DFT results

Crystal & Space group & Case & Method & Static dielectric constant ε$_{0}$ \\
\hline
rhombohedral Ag$_{2}$ScNaCl$_{6}$ & No. 146 & +1.5% biaxial strain in the (0001) plane, other dimensions held & DFT-r2SCAN & 10.0 \\